hexagonal CuPSr [P-6m2, no. 187] was studied in r²SCAN, where its density of states within about 0.4 eV of the Fermi energy equals 0.212 states/eV per atom, its G_Hill equals 49.46 GPa, its Young's modulus E in the Hill approximation equals 120.8 GPa, its elastic stiffness constant C11 equals 163.1 GPa, its elastic stiffness constant C12 equals 41.97 GPa and its elastic stiffness constant C13 equals 31.29 GPa.

tetragonal CuPtW [P4/nmm, no. 129] was studied in MN15-L, where its density of states within about 0.4 eV of the Fermi energy equals 0.422 states/eV per atom.

rhombohedral Ca2Ir3Pb [R-3m, no. 166] was studied in BEEF-vdW, where its density of states within about 0.4 eV of the Fermi energy equals 0.865 states/eV per atom.

Within GGA-PBEsol, cubic IrNbNi4 [F-43m, no. 216] is found to have a density of states within about 0.4 eV of the Fermi energy of 1.130 states/eV per atom.

tetragonal Br2CrFIn [P4/mmm, no. 123] was studied in BEEF-vdW, where its density of states within about 0.4 eV of the Fermi energy equals 0.172 states/eV per atom, its spin polarization near the Fermi level equals 99.69 % and its max. atomic spin moment ms equals 3.700 μB.

monoclinic CGe4Sn [Cm, no. 8] was studied in HSE, where its density of states within about 0.4 eV of the Fermi energy equals 0.073 states/eV per atom.

Within mBEEF, tetragonal Al2CdTi [P4/mmm, no. 123] is found to have a density of states within about 0.4 eV of the Fermi energy of 0.361 states/eV per atom.

Sc4ZrTiO2 [P-3m1] (2 + 2 superlattice) was studied in AM05+U, where its density of states within about 0.4 eV of the Fermi energy equals 0.890 states/eV per atom.

tetragonal AgMoNbRu4Ti [P4/mmm, no. 123] (superlattice period 1 + 1) was studied in GGA-PBEsol, where its density of states within about 0.4 eV of the Fermi energy equals 0.596 states/eV per atom.

Within GGA-PBEsol, trigonal BiHf3InMnZr3 [P3, no. 143] (superlattice period 2 + 2) is found to have a density of states within about 0.4 eV of the Fermi energy of 0.994 states/eV per atom.

Within rSCAN, SrCaGe2N2 [P4mm] (1 + 1 superlattice) is found to have a density of states within about 0.4 eV of the Fermi energy of 0.172 states/eV per atom.

cubic Cd3Y [Fm-3m, no. 225] was studied in GGA-PBEsol, where its density of states within about 0.4 eV of the Fermi energy equals 0.329 states/eV per atom.

orthorhombic CuSi2Sr [Cmcm, no. 63] was studied in r²SCAN, where its density of states within about 0.4 eV of the Fermi energy equals 0.320 states/eV per atom.

trigonal MoReS2SeTe [P3m1, no. 156] (superlattice period 1 + 1) was studied in LAK, where its density of states within about 0.4 eV of the Fermi energy equals 0.346 states/eV per atom.

Within r²SCAN, MgRu2CoC [P4/mmm] is found to have a density of states within about 0.4 eV of the Fermi energy of 0.886 states/eV per atom.

orthorhombic AsHf4PSc2 [Amm2, no. 38] (superlattice period 1 + 1) was studied in GGA-PBEsol, where its density of states within about 0.4 eV of the Fermi energy equals 0.801 states/eV per atom.

Within r²SCAN, ζ′-Au5Sn is found to have a density of states within about 0.4 eV of the Fermi energy of 0.274 states/eV per atom.

tetragonal CaLaSe2 [P4/mmm, no. 123] was studied in r²SCAN, where its density of states within about 0.4 eV of the Fermi energy equals 0.359 states/eV per atom.

tetragonal CaLaTe2 [P4/mmm, no. 123] was studied in r²SCAN, where its density of states within about 0.4 eV of the Fermi energy equals 0.421 states/eV per atom.

Within HSE06+D3(BJ), HfVSe4 [P-3m1] (2 + 2 superlattice) is found to have a density of states within about 0.4 eV of the Fermi energy of 0.214 states/eV per atom, a spin polarization near the Fermi level of 84.38 % and a max. atomic spin moment ms of 1.376 μB.

Ta2Nb2C3 [R-3m] (2 + 2 superlattice) was studied in DFT-LDA, where its density of states within about 0.4 eV of the Fermi energy equals 0.328 states/eV per atom.

Within GGA-PBEsol, rhombohedral PbPt6Sn [R-3m, no. 166] (superlattice period 2 + 2) is found to have a density of states within about 0.4 eV of the Fermi energy of 0.342 states/eV per atom.

tetragonal Ag2Al2Cu2MnZn [P4mm, no. 99] (superlattice period 1 + 1) was studied in DFT-LDA, where its density of states within about 0.4 eV of the Fermi energy equals 0.382 states/eV per atom, its spin polarization near the Fermi level equals -22.18 % and its max. atomic spin moment ms equals 3.124 μB.

tetragonal CoOsSn4 [I422, no. 97] was studied in r²SCAN-L, where its density of states within about 0.4 eV of the Fermi energy equals 0.642 states/eV per atom.

Ca2Al4SnGe [Cmmm] was studied in HSEsol, where its density of states within about 0.4 eV of the Fermi energy equals 0.349 states/eV per atom.

CrB-type GeY was studied in r²SCAN, where its density of states within about 0.4 eV of the Fermi energy equals 0.469 states/eV per atom.

Within PBEsol+SOC, orthorhombic ordered Al0.5In0.5B2 [Pmmm, no. 47] (superlattice period 1 + 1) is found to have a density of states within about 0.4 eV of the Fermi energy of 0.159 states/eV per atom.

Within TM, cubic Cr4HfNb [F-43m, no. 216] is found to have a density of states within about 0.4 eV of the Fermi energy of 0.736 states/eV per atom.

Within WC, orthorhombic Ca2Ga4GeSn [Cmmm, no. 65] is found to have a density of states within about 0.4 eV of the Fermi energy of 0.440 states/eV per atom.

Within BLYP, MgHfZrIn [Pmma] (1 + 1 superlattice) is found to have a density of states within about 0.4 eV of the Fermi energy of 0.851 states/eV per atom.

Within GGA-PBEsol, monoclinic Mo3NbTa2 [C2/m, no. 12] is found to have a density of states within about 0.4 eV of the Fermi energy of 0.690 states/eV per atom.

Cr3Mo3Si2 [R-3] (2 + 2 superlattice) was studied in GGA-PBEsol, where its density of states within about 0.4 eV of the Fermi energy equals 0.618 states/eV per atom.